Computed values

Li (Immm), Ti substituting for Li, 1 in 48; DFT (r2SCAN); density of states within about 0.4 eV of the Fermi energy 0.448 states/eV per atom; spin polarization near the Fermi level 5.50 %; net spin magnetic moment per cell 3.239 μB; maximum spin magnetic moment on a single atom 2.244 μB
trigonal AlSF (P3m1); r2SCAN+D3(BJ) (remark: doubtful); conduction-band effective mass 0.46 mₑ
tetragonal La12Y3Sc (P4/mmm), neutral Sc-on-Y antisite defect (site 1 of 2), 32-atom cell, μ_i = μ_i(pure element); r2SCAN+SOC (remark: doubtful: it includes the strain energy of another functional's geometry); ΔE_f 0.10 eV
trigonal NiCu3Al6 (P3m1), (11-20) surface plane, 6.1 Å thick film; DFT (r2SCAN); E_surf 1.32 J m-2